First-principles data

crystal; space group; theory; result
disodium pentasulfide (Na₂S₅); Pnma; r2SCAN + spin-orbit coupling; "intrinsic σ/τ along the a axis at 900 K 3.8e-05 ×10¹⁸ per Ω m s; relaxation-time-normalized electrical conductivity of the undoped crystal parallel to the b axis at 900 K 5.3e-05 ×10¹⁸ per Ω m s; intrinsic σ/τ along c at 900 K 4.9e-05 ×10¹⁸ per Ω m s"
ordered ZnGe₀.₅Si₀.₅N₂; P2₁; r2SCAN; "average on-site harmonic force constant for zinc 165 N/m; average on-site harmonic force constant for germanium 468 N/m; average on-site harmonic force constant for silicon 531 N/m; average on-site harmonic force constant for nitrogen 345 N/m"